Simulation summary

Compound; Space group; Case; Functional; Remark; Result
bare Co(0001); -; "C atom (in C4H4S; bonded to H and 2 C, and to Co of the surface; C-C 1.43 to 1.45 Å, C-surface Co 2.30 Å) of reacted thiophene (rearranged), coverage 1.19 per nm²"; r2SCAN+rVV10; other products may be lower; "d_C-H 1.09 Å; height along the surface normal, measured from the adsorbate-free slab's topmost heavy atom 2.0 Å"
a-InZnO (In:Zn = 5:1); -; "In atom (bonded to 5 O; 3.29 Å from the defect) at an O vacancy (charge 0; the missing O was bonded to 3 In and 1 Zn; nearest metals In at 1.8 Å, Zn at 2.4 Å, In at 2.6 Å, In at 2.7 Å and In at 3.0 Å)"; LAK on r2SCAN geometries; "such values missed their lab check, which had only other elements; a learned potential made the glass; it may ionize in a larger cell"; ¹¹⁵In NMR quadrupolar coupling parameter C_Q 200 MHz
B in place of one Si atom 4.5 Å below the Si-terminated hexagonal MoSi2(10-11) surface; -; -; rev-vdW-DF2; this method missed its lab check on pure metals; formation energy of substitutional B at the Si site relative to BH3(g) − 3/2 H2(g) and Si(s) 0.35 eV
amorphous-phase InGaZnO4; -; "O atom (bonded to 2 In and 2 Ga; 3.44 Å from the defect) at interstitial H (charge -1; as a hydroxyl; nearest metals Zn at 2.2 Å, Zn at 2.3 Å, Ga at 2.4 Å, In at 2.7 Å and In at 3.0 Å)"; r2SCAN; "such values missed their lab check; a learned potential made the glass; it may ionize in a larger cell; metals trap two of the electrons, and in HSE06 such forms are almost never as stable as charge +1; includes a lasting rearrangement of the glass"; "¹⁷O QCC (C_Q) -1.94 MHz; EFG asymmetry parameter η 0.33"
conversion of surface-bound SiI3OC(CH3)(CHC(CH3)(O)) to surface-bound SiI2OC(CH3)(CHC(CH3)(O)) plus one I adatom on the silicon-terminated (011) face of MnP-type RhSi (b the shortest axis, c the longest); -; -; harmonic transition-state theory on r2SCAN+rVV10//rev-vdW-DF2; "the same calculation in rev-vdW-DF2 missed its lab check on barriers; a lower, chelated state may have been missed"; "decadic logarithm of the forward rate coefficient in s⁻¹ at 200 °C 7.7; decadic logarithm of the forward rate coefficient in s⁻¹ at 300 °C 8.7; decadic logarithm of the forward rate coefficient in s⁻¹ at 400 °C 9.4"
Si2N2O; Cmc2_1, orthorhombic; V_Si, charge +1, spin 1/2, about C1 symmetry, nucleus: N with 3 Si at 1.72 to 1.74 Å, 2.48 Å from the atom with the most spin; DD-PBE0 on HSE06 geometries; the state is in doubt; "¹⁴N isotropic hyperfine coupling constant 12.0 MHz; ¹⁴N dipolar HFCC A_dip (A∥ = A_iso + 2A_dip) 9.21 MHz; e²Qq/h (¹⁴N) -1.32 MHz; site spin magnetisation (Voronoi-cell integration) 0.160 electrons"
gaseous TeH(NMe2); -; name: (dimethylamido)hydridotellurium; r2SCAN-D4//ωB97X-D3(BJ); not checked against measurements; "vertical ionization potential 8.25 eV; ionization energy (adiabatic) 7.28 eV; adiabatic electron affinity EA_ad (anion fragments into a weakly bound complex) 0.92 eV; vertical detachment energy of the anion (weakly bound fragments) 2.34 eV"
Cu2O(100) with 5.6×10¹⁴ cm⁻² bridging OH (copper native oxide model); -; reaction O-H* + Ru(cymene)(chd) → O-Ru(chd)(cymene·H)* (Ru(cymene)(chd) = (1,3-cyclohexadiene)(p-cymene)ruthenium), 1.43 nm² cell; optB88-vdW//r2SCAN+rVV10; "r2SCAN+rVV10 missed its lab check on barriers; a lower path may exist; crowded by its periodic images"; energy barrier with respect to the adsorbed state 1.83 eV